First-principles data

O solute atom in the Σ9 (114)/[1-10] symmetric tilt GB of face-centred cubic Cu (one solute atom per 1.08 nm²) was studied in r2SCAN (remark: this method missed its lab check), where its segregation energy from an interstitial site in bulk Cu (negative if bound) (most stable site) equals -0.69 eV.